DFT results

Compound; Symmetry; Theory; Result
TiV5Ir2; No. 115; r2SCAN; formation enthalpy -0.57 eV per atom
Sr3NpO6; No. 148; r2SCAN; volume per atom 17.3 Å3/atom
Rb2Al2Si3S10; No. 43; r2SCAN+rVV10; "Si–S nearest-neighbor distance 2.10 Å; Al–S nearest-neighbor distance 2.24 Å; Rb–S nearest-neighbor distance 3.37 Å"
Ba4TeSeI2; P2/m; r2SCAN+rVV10; "average partial charge on barium by Bader partitioning 1.27 e; average partial charge on tellurium by Bader partitioning -1.55 e; average partial charge on selenium by Bader partitioning -1.58 e; average partial charge on iodine by Bader partitioning -0.96 e"
Ca2CoWO6; P21/c; r2SCAN+U; "rigidity modulus 71.8 GPa; tensile modulus 187 GPa; Poisson's ratio 0.30; ρ 5.97 g cm⁻³; inverse volume compressibility 155 GPa; A^U 0.14"
K2Cu(CO3)2; No. 43; r2SCAN; "hole effective mass along the b axis 5.2 mₑ; a-axis hole effective mass 29 mₑ; effective hole mass along the crystallographic c axis 41 mₑ"
Ca2Mg5Ag5; Pmmm; r2SCAN; "rigidity modulus 22.9 GPa; tensile modulus 59.7 GPa; Poisson's ratio 0.30; ρ 4.60 g cm⁻³; inverse volume compressibility 49.2 GPa; A^U 0.18"
Na3PdCr2Se6; No. 12; r2SCAN; formation enthalpy -0.93 eV per atom